- CdHg2ZnTe2S2 (No. 8): MS2 (remark: doubtful: it includes the strain energy of another functional's geometry) alloy formation enthalpy from the Cm parent compounds CdHg2ZnTe4 and CdHg2ZnS4 48.94 meV/atom